Computed values

aqueous cleavage of the Si-C bond of Si(OH)3-CH2OH (a cluster model of a low-k film, as made or after a plasma) by HF, 3 further explicit waters, etchant at 1 mol/L, associative path | ωB97M-V/C-PCM//B3LYP-D4 (remark: this method missed its lab check) | Gibbs energy barrier at 25 °C (largest rise from the reactants or any minimum reached first): 156.2 kJ/mol | log10 of the Eyring rate per bond in s⁻¹ (25 °C, 1 mol/L of etchant): -14.6
amorphous InGaZnO4 of low density (5.24 g/cm³), O atom (bonded to 3 In; 3.81 Å from the defect) at an O vacancy holding one H (charge +1; as H on metal; the missing O was bonded to 1 In, 1 Ga and 1 Zn; nearest metals Zn at 1.9 Å, In at 2.2 Å, Zn at 2.7 Å, Ga at 2.9 Å and In at 3.2 Å) | r2SCAN (remark: not checked against measurements; a learned potential made the glass; without the cell's charged background, about 0.2 eV higher per unit of positive charge; with the core hole its sign may differ) | initial-state O 1s binding-energy shift (relative to its element's mean in the defect-free film): -0.69 eV | initial-state O 1s binding-energy shift (relative to the same atom without the defect): 0.05 eV
amorphous SiO$_{2}$ surface with an OH density of 4.1 nm⁻², (cyclopentadienyl)tris(dimethylamido)hafnium adsorbed on a full inhibitor layer of 2,2,6,6-tetramethyl-3,5-heptanedione (enol) (bound by Hthd + OH* → C11H19O2* + H2O; 1.4 per nm²), 1.45 nm² cell | r2SCAN+rVV10 (remark: not checked against measurements; one patch of a glass that a learned potential made; the reference layer relaxed to a lower form; the slab has a lower form) | molecular adsorption energy (negative if bound): -0.88 eV
gaseous IrO2I2, name: diiododioxoiridium | B2GP-PLYP-D3(BJ)//ωB97X-D3(BJ) (remark: not checked against measurements; spin-contaminated; probably a little low, as the bonds to iodine come out too short) | vertical electron affinity: 2.94 eV
the gas-phase dissociation Sb(vinyl)⁺ → Sb⁺ + C2H3 | ωB97M-V//ωB97X-D3(BJ) (remark: not checked against measurements; an atom's spin-orbit lowering may be too small) | dissociation energy at 0 K: 3.30 eV
a-Si$_{3}$N$_{4}$ with 4.3 NH$_{2}$/nm² and 4.3 NH/nm², reaction N-H* + MoCl5 → N-MoCl4* + HCl at a full inhibitor layer of CF3C2H4SH (bound by CF3C2H4SH + NH2* → C3H4SF3* + NH3; 3.4 per nm²), 1.16 nm² cell | rev-vdW-DF2//r2SCAN+rVV10 (remark: not checked against measurements; its edge-sharing tetrahedra may be unusually reactive; one patch of a glass that a learned potential made; the separated products may be too high; the slab has a lower form) | reaction energy (from the separated reactants to the separated products): 0.36 eV
gaseous Hf(OMe)3, name: trimethoxohafnium | ωB97X-D3(BJ) | Hf-O distance (center to ligand): 1.929 Å | O-Hf-O angle: 120 degrees
CH$_{3}$CHNCH$_{3}$* → CH$_{3}$CNCH$_{3}$* + H* on the Al-terminated θ-CuAl$_{2}$(001) surface | rev-vdW-DF2 (remark: this method missed its lab check) | activation barrier from the adsorbed reactant: 1.13 eV | energy of the transition state relative to the gas-phase reactant: -1.03 eV
Al-terminated Al$_{3}$Ti(110) surface with one Al atom at 4.0 Å depth replaced by Hf | r2SCAN+rVV10 on rescaled rev-vdW-DF2 geometries (remark: the same calculation in rev-vdW-DF2 missed its lab check on pure metals) | substitution energy (Hf taken from solid Hf, Al returned to solid Al): 0.56 eV
cyclo[CH(SiH$_{2}$)CHCHCHCH]* → cyclo[CH(SiH)CHCHCHCH]* + H* on Si-terminated IrSi(011) (b < a < c) | r2SCAN+rVV10//rev-vdW-DF2 (remark: not checked against measurements) | reaction energy (each species adsorbed separately): -0.09 eV
amorphous In-Ga-Zn oxide (In:Ga:Zn = 10:1:1), O atom (bonded to 3 In and 1 Zn; 3.52 Å from the defect) at an O vacancy (charge +2; the missing O was bonded to 4 In; nearest metals In at 2.3 Å, In at 2.4 Å, In at 2.4 Å, In at 2.8 Å and In at 3.4 Å) | HSE06 on r2SCAN geometries (remark: such values missed their lab check; a learned potential made the glass) | quadrupole coupling C_Q of ¹⁷O: 3.16 MHz
bare Cu(111), bis(ethylcyclopentadienyl)ruthenium adsorbed on a full inhibitor layer of hexanethiol (bound by HexSH → C6H13S* + ½ H2; 6.1 per nm²), less one molecule per cell,, 1.48 nm² cell, gas at 10 Pa | transition-state theory on rev-vdW-DF2//r2SCAN+rVV10 (remark: not checked against measurements; with estimated vibrations) | log10 of the equilibrium fractional coverage by the intact molecule, ignoring reactions (250 °C): -10.0
amorphous GaZnO_x (Ga/Zn = 2/1), Zn atom (neighbours O at 1.88, 1.90, 2.03 and 2.07 Å; nearest metal Zn at 2.86 Å; 2.54 Å from the defect) at an O vacancy (charge +1; the missing O was bonded to 2 Ga and 2 Zn; nearest metals Ga at 1.8 Å, Zn at 2.1 Å, Ga at 2.4 Å, Zn at 2.5 Å and Ga at 3.4 Å) | HSE06 on r2SCAN geometries (remark: not checked against measurements; a learned potential made the glass; the isotropic part lacks core polarization; this form is never the stable one in HSE06) | isotropic ⁶⁷Zn hyperfine coupling: -7.1 MHz | principal ⁶⁷Zn hyperfine value (smallest in size): -6.3 MHz | principal ⁶⁷Zn hyperfine value (middle in size): -6.9 MHz | principal ⁶⁷Zn hyperfine value (largest in size): -8.2 MHz
gaseous PCl2(NHMe)⁻, doublet, in loosely held pieces, anion of: dichloro(methylamino)phosphine | ωB97X-D3(BJ) | zero-point energy: 1.539 eV
RuCpEt(CO)2 adsorbed on Si0.5Ge0.5(100)-(2×1), with one H on each dimer atom, coverage 0.82 per nm², intact | rev-vdW-DF2//r2SCAN+rVV10 (remark: not checked against measurements; one random arrangement of the alloy) | adsorption energy (negative if bound): -0.49 eV
the reaction SiClI3* → SiClI2* + I* on Si/Ti-terminated C54-TiSi2(131) (axes a < b < c) | harmonic transition-state theory on r2SCAN+rVV10//rev-vdW-DF2 (remark: the same calculation in rev-vdW-DF2 missed its lab check on barriers; it probably has a faster way to split; no saddle, as the path falls straight to the products; a reactant or product has no intact minimum) | log10 of the backward rate constant in s⁻¹ (300 °C, per site at unit coverages): 0.8
gaseous CF2CFCF2, name: pentafluoroallyl radical | CCSD(T)//ωB97X-D3(BJ) (remark: not checked against measurements) | vertical ionization energy: 8.16 eV | vertical electron affinity: 0.17 eV | anion vertical detachment energy: 2.41 eV
MgF$_{2}$(110), ligand transfer F* + Hacac → acac* + HF, which hands acac to a top Mg atom (originally bonded to 5 F), 1.58 nm² cell | ωB97M-V//r2SCAN+rVV10 (remark: not checked against measurements) | adsorption energy before reaction (negative if bound): -1.88 eV | reaction energy (from the separated reactants to the adsorbed products, before desorption): 0.15 eV | reaction energy (from the separated reactants to the separated products, in the surface's lowest form found): -0.45 eV
(NH$_{2}$ + H)/AlN(10-10) at a coverage of one NH$_{2}$ on each surface Al and one H on each surface N, reaction NH2* + H2S → SH* + NH3 (surface group's replacement), 0.93 nm² cell | r2SCAN+rVV10 (remark: not checked against measurements) | activation barrier (from an intermediate): 1.12 eV | transition-state energy (relative to the separated reactants): 0.62 eV | reverse barrier (from the adsorbed products): 1.21 eV | overall barrier (largest rise from any state to a later one, desorption included): 1.12 eV
the reaction 3/4 WSi2(s) + WCl6(g) → 7/4 W(s) + 3/2 SiCl4(g) | RPBE//rev-vdW-DF2 (remark: this method missed its lab check, putting depositions too far uphill) | electronic reaction energy: -2.68 eV | reaction free energy with each gas at 1 bar (200 °C): -3.10 eV | reaction free energy with each gas at 1 bar (300 °C): -3.18 eV | reaction free energy with each gas at 1 bar (400 °C): -3.26 eV
non-crystalline In–Ga–Zn oxide with [In]:[Ga]:[Zn] = 2:2:1, O atom (bonded to 2 In, 1 Ga and 1 Zn; to 1 In, 1 Ga and 1 Zn without the defect; 3.31 Å from the defect) at interstitial H (charge -1; as a hydroxyl; nearest metals Zn at 2.5 Å, In at 2.7 Å, Zn at 2.7 Å, In at 3.0 Å and Ga at 3.1 Å) | LAK on r2SCAN geometries (remark: such values missed their lab check; a learned potential made the glass; metals trap two of the electrons, and in HSE06 such forms are almost never as stable as charge +1; the sign means little, as η is near 1) | quadrupole coupling C_Q of ¹⁷O: 3.58 MHz
C1 Ti1 (Fm-3m, No. 225), randomly distributed N_C substitutional defects, 2.9 per 100 lattice sites, or 6% of the C sites | PBEsol | root-mean-square displacement of the atoms from their lattice sites: 0.01 Å | largest principal strain against the perfect crystal at equal volume (in any cell, uncertain by up to 2 points): 0.1 %
Co(0001) (clean surface), surface Co atom (bonded to 9 Co, and to 2 C and Mo of the adsorbate; 0.1 Å above the adsorbate-free surface's top heavy atom) beside reacted Mo(CO)6 (split into C5MoO5 (on Co) and CO (on Co)), coverage 1.19 per nm² | PBEsol ΔSCF on r2SCAN+rVV10 geometries (remark: its lab check passed, but had no case like this; its calibration, in a metal, may not carry over; other products may be lower; about the mean of a spin-split line) | core-level Co 2p3/2 binding energy (from the Fermi level, calibrated to one measured line): 778.27 eV
bixbyite In$_{2}$O$_{3}$ (Ia-3, No. 206), substitutional C on the O site adjacent to substitutional C on the O site, charge +4, C1 symmetry, local vibrational mode: the 4th highest of 6 found about its light atoms | r2SCAN (remark: its lab check passed, but had no case like this; further local modes may be missing) | isotope shift of the harmonic wavenumber (¹³C in place of ¹²C at both of the defect's C): -26.4 cm-1